Calculated properties

## orthorhombic BaCuSn2 (space group Cmcm), r2SCAN-relaxed structure, c < a < b
r2SCAN results
mean Fermi velocity: 7.01 ×10⁵ m/s

## LuRhGe (space group Pnma), r2SCAN structure, axes b < a < c
HSE06 results
mean Fermi velocity: 4.93 ×10⁵ m/s

## cubic rhenium trioxide, cell and coordinates from the r²SCAN meta-GGA
r2SCAN results
mean Fermi velocity: 9.12 ×10⁵ m/s

## Ca5Ir (space group Pnma), r2SCAN structure, axes c < a < b
r2SCAN results
mean Fermi velocity: 3.70 ×10⁵ m/s